First-principles data

- alpha-quartz silicon dioxide (space group P3_221), Cu_{i}–Ge_{Si} complex, charge +2, spin 1/2, about C1 symmetry: HSE06 total spin population on the Cu atoms 0.78 electrons, total spin population on the Ge atoms 0.00 electrons, total spin population on the O atoms 0.22 electrons, total spin population on the Si atoms 0.00 electrons